Computed values

amorphous In-Zn oxide (In:Zn = 1:5), O atom (bonded to 4 Zn; 2.23 Å from the defect) at an O vacancy holding one H (charge +1; as H on metal; the missing O was bonded to 4 Zn; nearest metals Zn at 1.9 Å, Zn at 2.0 Å, Zn at 2.1 Å, Zn at 3.1 Å and Zn at 3.1 Å); r²SCAN (remark: not checked against measurements; a learned potential made the glass; without the cell's charged background, about 0.2 eV higher per unit of positive charge; with the core hole its sign may differ); initial-state oxygen 1s core-electron binding energy minus its mean value in the film without defects: 0.06 eV; O 1s binding energy shift without final-state effects, relative to the same atom in the absence of the defect: 0.17 eV
Nb in place of Hf at the 180° domain wall on (100) in polar orthorhombic (Pca21) HfO2, with the tetragonal pattern reversed and the polar layers in register, charge +1, defect at (0, 0, 0) of the non-polar parent's cell, one defect per 51 Å² of wall; HSE06 on r2SCAN+rVV10 geometries (remark: not checked against measurements; uncorrected for its images' field, which can attract the wall); defect–wall interaction energy, with attraction counted as positive: 0.098 eV; absolute energy difference between the two domains: 0.002 eV